TiAu₅ in Cmmm, #65, at a pressure of 5 GPa by r²SCAN => longest center-to-vertex distance in the Ti coordination polyhedron 2.888 angstrom, dilatation ΔV/V -3.032 %
Y4Ge2Br3Cl in Cm by HSE06+D3(BJ) => hole effective mass m_h* harmonically averaged over directions 0.536 m_e, mixing energy relative to Y₂GeCl₂ and Y₂GeBr₂ in the P3̄m1 structure 1.779 meV/atom
Rb₂Cu₂SSe in Amm2, #38 by GGA-PBEsol => elastic-constant Debye temperature T_D 157.8 K
Ti₃S₃Se₂Te in Cm, #8 by optB88-vdW (remark: doubtful: it includes the strain energy of another functional's geometry) => heat of formation -1.28 eV atom⁻¹
MnAgZnIn in P4mm, #99, uniaxial [110] strain of -2.25% by AM05 => net magnetic moment μ 0.72 μB/atom
ordered AlAs₀.₅Sb₀.₅ in P4̄m2, #115 by PET-MAD-S 1.6 (machine-learned potential) => average volume per atom 26.1 Å^3/atom
rocksalt NaF, +3% (111) biaxial strain, out-of-plane dimension fixed by DFT-LDA => E_strained − E_unstrained 7.689 meV/atom, avg. in-plane stress (+ = tension) 3.740 GPa
ScRuCo2C in P4/mmm by GGA-PBEsol => bulk modulus B_0 239 GPa
Cu2CdGeS3Se in Cm by HSE => average volume per atom 20.9 Å^3/atom
AlSbO4 in P21 by MACE-MPA-0 (machine-learned potential) => lowest zone-center optical phonon frequency (negative if imaginary) -42.55 cm-1
BiInS₃ in P2₁/m, #11, -1.6% (010) biaxial strain by r²SCAN => lowest zone-center optical phonon frequency (negative if imaginary) 39.36 cm-1, direction-averaged optical dielectric constant 8.771, static refractive index n(0) averaged over directions 2.962
TiRhCu₂Al₈ in P422, #89 by MS0 => mean density of states in a window of roughly ±0.4 eV centred on E_F 0.449 states/eV per atom